At the DFT-PBEsol level, BaB2C2 (I4/mcm) shows a Hill-averaged shear modulus GH of 83.39 GPa, an isotropic Young's modulus in the Voigt–Reuss–Hill (VRH) scheme of 205.1 GPa, an elastic stiffness coefficient c11 of 310.4 GPa, an elastic stiffness coefficient c12 of 178.7 GPa, an elastic stiffness coefficient c13 of 27.31 GPa and an elastic stiffness coefficient c33 of 169.8 GPa.
According to MACE-MPA-0 (machine-learned potential), Zn2Cd2SeTe3 (C2) has a Hill-averaged shear modulus GH of 16.87 GPa, an isotropic Young's modulus in the Voigt–Reuss–Hill (VRH) scheme of 44.61 GPa, a Poisson's ratio from the Hill-averaged bulk and shear moduli of 0.323, a longitudinal sound velocity vl (polycrystalline) of 3.449 km/s, a vt (polycrystal) of 1.765 km/s and an elastic Debye temperature θD of 186.7 K.
According to DFT-PBEsol, GaAl₃As₃Sb (P3m1) has a Hill-averaged shear modulus GH of 35.20 GPa, an isotropic Young's modulus in the Voigt–Reuss–Hill (VRH) scheme of 89.47 GPa, an elastic stiffness coefficient c11 of 116.5 GPa, an elastic stiffness coefficient c12 of 43.37 GPa, an elastic stiffness coefficient c13 of 31.91 GPa and an elastic stiffness coefficient c33 of 138.6 GPa.
At the PET-OMAD-S (machine-learned potential) level, Ca3Mg (P63/mmc) shows a Hill-averaged shear modulus GH of 8.02 GPa, an isotropic Young's modulus in the Voigt–Reuss–Hill (VRH) scheme of 21.23 GPa, an elastic stiffness coefficient c11 of 31.88 GPa, an elastic stiffness coefficient c12 of 17.82 GPa, an elastic stiffness coefficient c13 of 9.90 GPa and an elastic stiffness coefficient c33 of 41.68 GPa.